Computed values

Q: What does HSE06 give for BaSrGe (F-43m)?
A: The electron effective mass is 0.96 mₑ.

Q: What does r²SCAN give for Ti2SbP (P63/mmc) (on the lattice of Zr2SbP)?
A: The DOS within ~0.2 eV of E<sub>F</sub> is 0.508 states/eV per atom.

Task: estimate the HSEsol result for YTaAs (I4/mmm) (+2.25% biaxial strain in the (001) plane).
Answer: mean atomic volume 20.4 A^3/atom

Q: What does r2SCAN+rVV10 give for BaSiSe<sub>3</sub> (C2/m) (remark: doubtful: it includes the strain energy of another functional's geometry)?
A: The formation energy is -1.32 eV/atom.

Task: estimate the r2SCAN+SOC result for Hf4RuAlC2 (P-6m2).
Answer: calculated electronic band gap 0.00 eV

Task: estimate the MS-PBEl result for Cs<sub>2</sub>ZnF<sub>5</sub> (P4/mmm) (+2% biaxial strain in the (001) plane, other dimensions held).
Answer: energy relative to the unstrained structure 0.925 meV/atom and mean biaxial stress (tension positive) 0.561 GPa

Task: estimate the PBEsol result for ZnTlAlSe<sub>3</sub>Te (P1) (-0.5% biaxial strain in the (001) plane).
Answer: mean atomic volume 26.8 A^3/atom

Q: What does vdW-DF3-opt2 give for Ba<sub>2</sub>SrIn<sub>2</sub> (P-3m1)?
A: The DOS within ~0.2 eV of E<sub>F</sub> is 0.773 states/eV per atom.

Task: estimate the LDA result for AgBiOSe (P4/nmm) (-1.5% biaxial strain in the (110) plane).
Answer: energy relative to the unstrained structure 4.336 meV/atom and mean biaxial stress (tension positive) -2.584 GPa

Task: estimate the HISS+SOC result for LaNiBi (F-43m) (remark: without LO-TO splitting).
Answer: highest phonon wavenumber at q = 0 (without LO–TO splitting) 141 cm^-1

Q: What does PBEsol give for PtZnGa (P-62m) (remark: without LO-TO splitting)?
A: The highest phonon wavenumber at q = 0 (without LO–TO splitting) is 231 cm^-1.

Q: What does r2SCAN+SOC give for YRh<sub>2</sub>Sn (I4/mmm)?
A: The mean atomic volume is 18.0 A^3/atom.